HSE06 on r2SCAN geometries predicts that an O atom (bonded to 3 Ga; 3.05 Å from the defect) at an O vacancy (charge 0; the missing O was bonded to 2 In, 1 Ga and 1 Zn; nearest metals Zn at 1.5 Å, In at 1.9 Å, Ga at 2.1 Å, In at 3.0 Å and Ga at 3.6 Å) in InGaZnO4 (amorphous, quench rate = 3 K/ps) (remark: such values missed their lab check; a learned potential made the glass; includes a lasting rearrangement of the glass) has a quadrupole coupling C_Q of ¹⁷O of 5.04 MHz.